{"compound": "SiCl3CH2CHCH2* → SiCl2CH2CHCH2* + Cl* on Co/Si-terminated CoSi2(110)", "method": "rev-vdW-DF2", "Si-Cl bond length in the transition state (breaking bond) [Å]": 2.30, "magnitude of the TS imaginary frequency with the slab atoms held fixed [cm-1]": 73, "Bader charge on the adsorbate in the transition state (net) [e]": -1.41, "ZPVE correction to the forward barrier height [eV]": -0.02}
{"compound": "the reaction cyclo[C(CH3)(SiCl3)CHCHCHCH]* → cyclo[C(CH3)(SiCl2)CHCHCHCH]* + Cl* on Si-terminated HfSi(210) (axes b < c < a)", "method": "rev-vdW-DF2", "Si-Cl bond length in the transition state (breaking bond) [Å]": 2.71, "magnitude of the TS imaginary frequency with the slab atoms held fixed [cm-1]": 106, "Bader charge on the adsorbate in the transition state (net) [e]": -1.53, "ZPVE correction to the forward barrier height [eV]": -0.04}